Computed values

Cs3RbRhO4 (Cm) / r2SCAN / max. atomic spin moment ms 1.625 μ_B
Pt2Cr (Cm), lattice fixed to that of CrIr2 / PBEsol+DMFT / largest persistent d-electron local moment in the paramagnet 1.250 μ_B / largest unscreened (instantaneous) d-shell local moment 2.435 μ_B / quasi-particle mass in units of the bare band mass 1.701
Au5Al (P4/mmm), +1.6% biaxial strain in the (001) plane / r2SCAN / strain perpendicular to the (001) plane -1.634 %
Mn5Co (Amm2) / SevenNet-0 (machine-learned potential) (remark: without LO-TO splitting) / highest-frequency Γ mode without LO–TO splitting 260 cm⁻¹
Pd6VNb (P-6m2) / r2SCAN / lowest optical phonon frequency at Γ (imaginary shown as negative) -57.77 cm⁻¹
MnTl2F4 (I4/mmm) / PBEsol / max. atomic spin moment ms 4.419 μ_B / harmonic mean of the directional hole effective masses 1.166 m_0
MnOF (P41212) / PBEsol (remark: not the ground state) / net magnetic moment μ 1.33 Bohr magnetons per atom
AuRbCs2F6 (Fm-3m) / r2SCAN (remark: doubtful: a missing or small moment may come from starting with too little spin, or none) / N(E) within ~0.2 eV of EF 1.016 states/eV per atom